Simulation summary

Calculations on SnTeS4 (space group P-1, no. 2) ((100) biaxial strain, ε = +1%) with r2SCAN+D3(BJ) yield a calculated energy band gap of 1.12 eV.

With r2SCAN meta-GGA, we obtain for RaTiF6 (space group R-3m) a calculated energy band gap of 5.08 eV.

Calculations on MnCd2 (space group P4/mmm, no. 123) (lattice fixed to that of MnAl2) with PBEsol+SOC yield a calculated energy band gap of 0.00 eV.

With mBEEF, we obtain for Ga7AlTe2Se6 (space group P3m1, no. 156) a calculated energy band gap of 1.32 eV.